DFT results

At the PBE+D3(BJ) level, W2Mo2S3Se5 in P3m1, #156 shows a volume of 18.8 Å³ per atom.